* N$_{2}$H$_{4}$* → 2 NH$_{2}$* step on Mo(110) bearing an adlayer of 2.7 N(CH$_{3}$)$_{2}$/nm², periodic surface cell of 1.12 square nanometres: harmonic transition-state theory on r²SCAN+rVV10//rev-vdW-DF2 (remark: the same calculation in rev-vdW-DF2 missed its lab check on clean surfaces' barriers; any barrier to entering the layer is left out) log10 of the reaction probability per collision from the gas (300 °C, if the layer doesn't block it) 0.0
* AlN (aluminum nitride), V$_{\mathrm{Al}}$–Ca$_{\mathrm{Al}}$ pair, M$_{tot}$ = 2 μ_B at q = +2, M$_{tot}$ = 1 μ_B at q = +1: DFT (r2SCAN) (remark: the same atoms are lower as another defect; such values missed their lab check) emission width at 0 K (electron capture at charge +2) 0.46 eV
* a rearranged form of bare C54-TiSi2(001), after adsorbing 11.5 I per nm², 1.57 nm² cell: r²SCAN+rVV10 (remark: a rebuilt layer, which a real surface needn't reach) mean Bader charge (added I bonded to 1 Si) -0.48 e, mean I-Si bond length (added I bonded to 1 Si) 2.491 Å
* gaseous SiHMeCl2, name: dichloro(methyl)silane: binary-encounter-Bethe (BEB) theory on G0W0 levels//ωB97X-D3(BJ) (remark: this method missed its lab check) peak total electron-impact ionization cross section 13.2 Å²
* amorphous indium gallium oxide with an atomic In:Ga ratio of 2:1, O atom (bonded to 2 In and 1 Ga; 3.06 Å from the defect) at an O vacancy holding one H (charge +1; as H on metal; the missing O was bonded to 4 In; nearest metals In at 2.2 Å, In at 2.2 Å, In at 2.5 Å, In at 2.6 Å and Ga at 3.6 Å): HSE06 on r²SCAN geometries (remark: such values missed their lab check; a learned potential made the glass; the sign means little, as η is near 1) quadrupole coupling C_Q of ¹⁷O 4.17 MHz
* polar Pca2₁ phase of HfO$_{2}$ with 6.25 cat.% Y and 3.12 cat.% W, fully relaxed, one Hf$_{29}$Y$_{2}$WO$_{64}$ special quasirandom structure (SQS), single-domain, x_1 along the long axis and x_3 along P, with P referenced to fluorite: hybrid DFT (HSE06) (remark: not checked against measurements) piezoelectric constant e33 -1.37 C/m², piezoelectric constant e31 -2.15 C/m², piezoelectric constant e32 -1.52 C/m², piezoelectric constant e15 -0.33 C/m², piezoelectric constant e24 0.53 C/m²
* GaP (gallium(III) phosphide), Mo$_{\mathrm{Ga}}$ center, lowest-energy configuration for each charge state: DFT (r2SCAN) (remark: not checked against measurements) isotropic principal value of the elastic dipole (positive if it expands the crystal) (charge -1, Fermi level at the valence band top) 0.5 eV
* N$_{2}$O adsorbed on the (111) surface of rhodium precovered with 1.3 hfac per nm², 1.57 nm² cell, hfac: hexafluoroacetylacetonate: rev-vdW-DF2 shortest bond from adsorbate N to surface Rh 1.98 Å, shortest bond from adsorbate O to surface Rh 2.06 Å, N-N bond length within the adsorbate 1.20 Å, N-O bond length within the adsorbate 1.33 Å
* monoclinic HfO$_{2}$ with a fluorinated (001) face carrying bridging fluorine at an areal density of 7.6 nm⁻², intact adsorbed O3, surface coverage 0.95 nm⁻²: r²SCAN on r²SCAN+rVV10 geometries (remark: one of several forms of this termination; the surface is metastable, as it has a lower form) shift of the vacuum level by the adsorbate (relative to the adsorbate-free surface) -0.37 eV
* (100) face of germanium in the 2×1 reconstruction, with each dimer passivated by one SH and one H and SH confined to one side of the row, etch step (*Ge)2(*GeH)Ge(SH) + HBr(g) → (*Ge)2(*GeH)GeBr + H2S(g) (HBr replacing SH), the Ge whose 2.27 Å bond is severed, initially bonded to S (2.27 Å) and Ge (2.45, 2.46, 2.51 Å), simulation cell of 1.28 nm²: r²SCAN+rVV10 (remark: this method missed its lab check on barriers) activation barrier (from the adsorbed state) 0.66 eV, transition-state energy (relative to the separated reactants) 0.26 eV, reverse barrier (from the adsorbed products) 0.84 eV
* O_i near the SiO$_{2}$/Al$_{0.25}$Ga$_{0.75}$N interface, both polar faces of Al$_{0.25}$Ga$_{0.75}$N, 5.1 Å into the Al0.25Ga0.75N from interface 2, the N face, (000-1), of Al0.25Ga0.75N against SiO2, bonded to 2 Al + 2 Ga at charge +2, bonded to 3 Al at charge -2: hybrid DFT (HSE06) (remark: one site in one model; a metastable level; this method missed its lab check) transition level above valence band of Al0.25Ga0.75N (0/-1) 3.26 eV, transition level below conduction band of Al0.25Ga0.75N (0/-1) 0.45 eV, transition level above valence band of amorphous SiO2 (0/-1) 4.21 eV, transition level below conduction band of amorphous SiO2 (0/-1) 3.26 eV
* P42/nmc tetragonal Hf$_{0.5}$Zr$_{0.5}$O$_{2}$, Ca on 6.25% of cation sites, compensating O vacancies on 3.12% of O sites, lattice-matched to the polar phase's (001) plane under -2% biaxial strain, own minimum-energy orientation, cation disorder from a single Hf$_{15}$Zr$_{15}$Ca$_{2}$O$_{62}$ SQS: DFT (r2SCAN) (remark: the same calculation in r2SCAN+rVV10 missed its lab check; the tetragonal cell is distorted, and is tetragonal only on average) energy relative to the polar Pca21 film -17.8 meV per formula unit
* [VOF(OH)(H$_{2}$O)$_{3}$]/[VF(OH)$_{3}$(H$_{2}$O)$_{2}$]⁻ redox pair in water: PBE0-D3(BJ)/SMD//B3LYP-D4 with 12 explicit outer waters (remark: the method's mean absolute error on like measurements is 0.19 V; a structure keeps a stray imaginary mode) standard reduction potential vs SHE 0.02 V
* rhombohedral perovskite LAO, Sn$_{\mathrm{Al}}$ center, lowest-energy configuration for each charge state: DD-r²SCAN (remark: rough, as the host's stress is far from linear; not checked against measurements) relaxation volume (charge +1, Fermi level at the valence band top) 13.2 Å³, relaxation volume (charge +1, Fermi level at the conduction band bottom) 11.8 Å³, slope of the formation energy with tensile biaxial strain in the (001) plane (charge +1, Fermi level at the valence band top) -293 meV/%, slope of the formation energy with tensile strain under uniaxial stress along [100] (charge +1, Fermi level at the valence band top) -69 meV/%
* adsorbed Cp layer on the Al-terminated NiAl(100) surface, periodic surface cell of 1.0 square nanometres: rev-vdW-DF2 work function (4.0 per nm²) 3.58 eV, mean Bader charge per adsorbate (4.0 per nm²) -1.41 e
* hydroxylated anatase TiO2(001), with 4.7 terminal OH per nm², surface O atom (bonded to H and Ti, and to Zr of the adsorbate; 0.3 Å above the adsorbate-free surface's top heavy atom) beside the adsorbed product of the step O-H* + ZrCl4 → O-ZrCl3* + HCl, coverage 0.78 per nm²: HSE06 ΔSCF on r²SCAN+rVV10 geometries (remark: its lab check passed, but had no case like this; the real surface's full reconstruction is left out; the product may have lower forms) core-level O 1s binding energy (from the vacuum level of the adsorbate-free surface, calibrated to one measured line) 537.64 eV, core-level O 1s binding-energy shift (relative to the substrate's own line) 1.88 eV
* amorphous gallium zinc oxide with an atomic Ga:Zn ratio of 5:1, O atom (bonded to 3 Ga; 3.98 Å from the defect) at an O vacancy holding two H (charge +2; as one H on metal and a hydroxyl; the missing O was bonded to 3 Ga; nearest metals Ga at 1.8 Å, Ga at 2.0 Å, Ga at 2.2 Å, Ga at 3.1 Å and Zn at 3.6 Å): DFT (r2SCAN) (remark: such values missed their lab check; a learned potential made the glass) quadrupole coupling C_Q of ¹⁷O 5.10 MHz, field-gradient asymmetry η 0.38
* amorphous indium gallium oxide with an atomic In:Ga ratio of 1:5, O atom (bonded to 3 Ga at 1.85 to 2.10 Å) (the higher in coupling of 2 such), pristine, quenched model 6: DFT (r2SCAN) (remark: such values missed their lab check; a learned potential made the glass) quadrupole coupling C_Q of ¹⁷O 4.41 MHz, field-gradient asymmetry η 0.46
* Zn-doped GaAlAs$_{2}$ (P-4m2, 3.12% of Al sites substituted, 3.4×10²⁰ cm⁻³), atomically ordered alloy, neutral dopants on a regular lattice, r2SCAN cell of the dopant-free crystal, SOC off: TASK on r²SCAN geometries (remark: not checked against measurements) Fermi level below the valence band edge (undoped host with as many holes in rigid bands) 0.126 eV, density of states at the Fermi level (undoped host with as many holes in rigid bands) 4.5e+21 per eV per cm³
* ferroelectric Pca2_1 HfO$_{2}$(001) film sandwiched between Mo(110) electrodes under short-circuit conditions, 8 cation planes thick, bcc Mo strained to fit the film, abrupt single-domain model, polarization counted from cubic fluorite, with 1/2 H added for each outermost cation at its top interface, polarized toward the top interface: r²SCAN+rVV10 (remark: not checked against measurements) shift of the top interface's electron barrier from the stoichiometric interface's -0.12 eV
* amorphous phase of In-Ga-Zn-O with 1:3:6 cation stoichiometry, O atom (bonded to 1 Ga and 3 Zn; 3.66 Å from the defect) at an O vacancy (charge 0; the missing O was bonded to 1 In, 1 Ga and 2 Zn; nearest metals In at 1.6 Å, Ga at 1.9 Å, Zn at 2.1 Å, Zn at 2.1 Å and Zn at 3.5 Å): HSE06 on r²SCAN geometries (remark: such values missed their lab check; a learned potential made the glass) quadrupole coupling C_Q of ¹⁷O 2.69 MHz
* TiAl (titanium aluminide) (P4/mmm, no. 123), L10 phase, relaxed tension in the [101] direction: DFT (r2SCAN) (remark: run without spin, though a magnetic state lies lower at the highest stress) true tensile stress (at 1% tensile strain) 2.06 GPa, true tensile stress (at 2.5% tensile strain) 4.71 GPa, true tensile stress (at 5% tensile strain) 8.10 GPa, true tensile stress (at 7.5% tensile strain) 10.9 GPa, true tensile stress (at 10% tensile strain) 12.9 GPa, true tensile stress (at 12.5% tensile strain) 14.2 GPa
* amorphous phase of In-Ga-Zn-O with 1:4:1 cation stoichiometry, O atom (bonded to 2 Ga and 2 Zn; 2.56 Å from the defect) at interstitial H (charge -1; as a hydroxyl; nearest metals Ga at 2.3 Å, Ga at 2.4 Å, Ga at 2.6 Å, Ga at 2.7 Å and Ga at 2.8 Å): DFT (r2SCAN) (remark: not checked against measurements; a learned potential made the glass; metals trap two of the electrons, and in HSE06 such forms are almost never as stable as charge +1; includes a lasting rearrangement of the glass; without the cell's charged background, about 0.2 eV higher per unit of positive charge; with the core hole its sign may differ) initial-state O 1s binding-energy shift (relative to its element's mean in the defect-free film) 0.22 eV, initial-state O 1s binding-energy shift (relative to the same atom without the defect) -0.13 eV
* gaseous W(PF3)3, name: tris(trifluorophosphine)tungsten: G0W0@ωB97X-D3(BJ)//ωB97X-D3(BJ) (remark: not checked against measurements) binding energy of occupied level 7 (counted from the highest, with levels of like energy grouped) 16.0 eV, binding energy of occupied level 8 (counted from the highest, with levels of like energy grouped) 16.9 eV, binding energy of occupied level 9 (counted from the highest, with levels of like energy grouped) 17.9 eV, binding energy of occupied level 10 (counted from the highest, with levels of like energy grouped) 18.8 eV, binding energy of occupied level 11 (counted from the highest, with levels of like energy grouped) 18.8 eV, binding energy of occupied level 12 (counted from the highest, with levels of like energy grouped) 21.9 eV